SnGe (P-6m2), +1.5% uniaxial strain along [0001] by DFT (r2SCAN) => atomic volume 29.1 Å³ per atom
CmPd2 (Fd-3m) by DFT (r2SCAN) (remark: not the ground state) => atomic volume 19.0 Å³ per atom
AlIn3As4 (Pmm2) by MACE-MPA-0 (machine-learned potential) => atomic volume 27.9 Å³ per atom
Ba2IBr3 (P-4m2) by HSE06+D3 => atomic volume 40.2 Å³ per atom
MoNb2TaP4 (Pmm2) by hybrid DFT (HSE06) => atomic volume 15.3 Å³ per atom
BeZn3Se4 (I-42m) by vdW-DF3-opt2 => atomic volume 21.2 Å³ per atom
Zn2Ag2Y (I4/mmm), +2.4% biaxial strain in the (110) plane by hybrid DFT (HSE06) => atomic volume 20.3 Å³ per atom
lead diselenide (I4/mcm), -1.5% uniaxial strain along [100] by GFN1-xTB (tight binding) => atomic volume 23.2 Å³ per atom